crystal	symmetry	system	method	remark	result
WOF adsorbed on Si-terminated tetragonal WSi2(112) precovered with 9.6 F per nm²	-	1.24 nm² cell	RPBE//rev-vdW-DF2	the same calculation in rev-vdW-DF2 missed its lab check on clean surfaces; the surface itself rearranges; the layer rearranges into a higher form than its reference, and a lower one may exist; may include a further rebuilding of the surface	adsorption energy E_ads (negative = bound) -4.04 eV; shift in adsorption energy vs. the clean surface (positive if weaker) 0.89 eV
gaseous NHCl	-	name: chlorohydridonitrogen	binary-encounter-Bethe (BEB) theory on G0W0 levels//ωB97X-D3(BJ)	not checked against measurements	electron-impact ionisation rate coefficient for Maxwellian electrons at kT = 2 eV 8.9e-17 m³/s; electron-impact ionisation rate coefficient for Maxwellian electrons at kT = 3 eV 8.7e-16 m³/s; electron-impact ionisation rate coefficient for Maxwellian electrons at kT = 5 eV 6.4e-15 m³/s; electron-impact ionisation rate coefficient for Maxwellian electrons at kT = 10 eV 3.6e-14 m³/s
amorphous In-Ga oxide (In:Ga = 1:2)	-	Ga atom (with a share of the trapped electrons; neighbours O at 1.84, 1.89 and 1.94 Å; nearest metal In at 2.74 Å; 1.8 Å from the defect) at an O vacancy (charge 0; the missing O was bonded to 2 In and 1 Ga; nearest metals In at 1.8 Å, Ga at 1.8 Å, In at 2.5 Å, Ga at 3.6 Å and Ga at 3.6 Å)	r²SCAN	a learned potential made the glass	sphere-projected s population difference for the same atom (defective minus defect-free) 0.07
amorphous In-Zn-O with In:Zn = 2:1	-	O atom (neighbours Zn at 1.91 Å (which has 5 O), Zn at 1.92 Å (4 O), In at 2.24 Å (4 O); 3.1 Å from the defect) at an O vacancy (charge 0; the missing O was bonded to 3 In; nearest metals In at 1.3 Å, In at 1.7 Å, In at 3.4 Å, Zn at 3.5 Å and In at 3.5 Å)	HSE06 on r²SCAN geometries	such values missed their lab check; a learned potential made the glass; the structure isn't a minimum in HSE06; it may ionize in a larger cell; includes a lasting rearrangement of the glass	C_Q (e²qQ/h) of ¹⁷O 2.73 MHz; quadrupole asymmetry parameter η 0.32
polar Pca2₁ Hf₀.₅Zr₀.₅O₂ with cation-site Al and anion-site H fractions of 3.12% and 1.56% respectively	-	stress-free, one Zr₁₆Hf₁₅AlO₆₃H SQS, most favourable unconstrained ferroelectric reversal path identified in a cell of 32 f.u.	r²SCAN	not checked against measurements	ferroelectric switching barrier 47.2 meV per formula unit
aqueous oxidation of the Si-Ge bond in SiH₂(OH)-GeH₃, a cluster model of SiGe, by peracetic acid with HF	-	3 more explicit waters, c(etchant) = 1 mol/L, etchant preassembled, oxidation in multiple steps	ωB97M-V/SMD//B3LYP-D4	this method missed its lab check	relative electronic energy of the product complex (separated reactants set to zero) -509.5 kJ mol⁻¹
polar orthorhombic (Pca2_1) HfO₂, Sr on 3.12% of cation sites, compensating O vacancies on 1.56% of O sites, uncompensated O vacancies on 3.12% of O sites	-	zero pressure, single Hf₃₁SrO₆₁ SQS realization, uniform (no nucleation or domain walls) switching through the tetragonal phase	PBEsol	not checked against measurements	ferroelectric switching barrier 64.9 meV per formula unit; energy difference between the reversed and initial states at fixed dopant positions 38.2 meV per formula unit; P_s = ΔP/2 along the c axis 49.1 μC/cm2
gas-phase DEA channel ZrCl₄(PH₃) + e⁻ → ZrCl₄⁻ + PH₃	-	-	CCSD(T)//ωB97X-D3(BJ)	not checked against measurements	thermochemical threshold at 0 K -1.17 eV
F-covered monoclinic HfO₂(1̄11), 18.3 F atoms/nm²	-	ligand transfer F* + SiF2Cl2 → Cl* + SiF3Cl, which hands Cl to a top Hf atom (originally bonded to 5 F and 3 O), 1.31 nm² supercell	r²SCAN+rVV10	the starting site has a lower form; the surface is metastable, as it has a lower form	zero-point vibrational energy correction to the barrier from the adsorbed state 0.00 eV; ZPE correction to E_TS (referenced to separated reactants) 0.02 eV; change in zero-point energy on adsorption, before reaction 0.02 eV
α-cristobalite SiO₂(101) with OSiMe3 and OH coverages of 2.4 and 2.4 nm⁻²	-	surface C atom (bonded to 3 H, and to S of the adsorbate; 1.2 Å below the adsorbate-free surface's top heavy atom) beside reacted atomic S (turned into CH3S (with CH3 from the slab, on Si)), adsorbed at a surface density of 0.61 × 10¹⁴ per cm²	r²SCAN+rVV10	one of several forms of this termination; other products may be lower	carbon–hydrogen bond length 1.09 angstrom; surface–adsorbate C–S bond length 1.83 angstrom
rutile tin(IV) oxide	P4₂/mnm	Cr_Sn defect, net magnetization 2 μB (q = 0), 3 μB (q = -1)	HSE06 + one-dimensional multiphonon theory	other routes probably dominate; such values missed their lab check badly, and real capture can be far faster	direct multiphonon hole capture cross-section at 150 K, charge state -1 2.6e-15 cm²; direct multiphonon hole capture cross-section at 450 K, charge state -1 2.1e-15 cm²; direct multiphonon rate coefficient for hole capture at room temperature into the defect with initial charge q = -1 1.8e-08 cm³/s; apparent activation energy E_σ for hole capture at charge -1, from the cross-section near 300 K 0.00 eV
C_i at an asymmetric Σ27 GB in bcc W ((1 4̄ 1)/(1̄1 4̄ 5), 35.4°)	-	site no. 55 of 77 in order of increasing energy from a machine-learning potential, 0.78 solutes per nm²	PBEsol	not checked against measurements; may depend on the cell's size	impurity segregation energy from the most stable site in the tungsten bulk (negative if the impurity is bound) -0.82 eV